Calculated properties

We ran HSE06 on interstitial H in AgCuGa2Se4 in I-4 (remark: further charges may be stable) and found that its (+1/-1) transition level above the valence band is 1.21 eV and its (+1/-1) transition level below the conduction band is 0.10 eV.
We ran HSE06 on sulfur incorporated on the oxygen sublattice (S_O) in valentinite (antimony sesquioxide) (site 8e at 0.15 0.06 0.86) and found that its (+2/0) transition level above the valence band is 0.66 eV and its (+2/0) transition level below the conduction band is 2.53 eV.